First-principles data

the study of adsorption in HSE06 (starting from r2SCAN+rVV10's structures) predicts that the (0001) face of BaSn<sub>2</sub>P<sub>2</sub> (R-3m) (remark: at this coverage) has a hybrid-DFT (HSE06) adsorption energy for *H of 1.01 eV.
r2SCAN+rVV10 gives Ca2Zn5Ge (P21/m) a magnetization M of 0.00 Bohr magnetons per atom.
r2SCAN+rVV10 gives Sr<sub>2</sub>CuIn<sub>3</sub> (P3m1) a cell volume per atom of 28.0 Å3/atom.
r2SCAN meta-GGA gives Zr<sub>2</sub>CoNi (Fm-3m) an area-averaged γ of the equilibrium crystal shape (ECS) of 1.782 J/m², a flatness of the crystal's equilibrium form of 1, an elongation of the equilibrium morphology of 1, a Wulff crystal sphericity of 0.94 and an energy of formation for a particle 5 nanometres in size of -0.067 eV atom⁻¹.
r2SCAN meta-GGA predicts that Ti2TaC2 (C2/c) has a magnetization M of 0.00 Bohr magnetons per atom.
r2SCAN meta-GGA predicts that KSi<sub>2</sub>N<sub>3</sub> (Cmc2<sub>1</sub>) has a calculated E<sub>g</sub>^dir of 4.69 eV.
r2SCAN meta-GGA gives zircon-type lutetium vanadate (I4<sub>1</sub>/amd) an electronic part of the relative permittivity at the r²SCAN level of 4.12.
the study of adsorption in HSE06 (starting from r2SCAN's structures) gives the (171) surface of Zr2CuGe4 (Cmcm) an energy of adsorption of OH from the Heyd–Scuseria–Ernzerhof (HSE06) functional of -1.26 eV.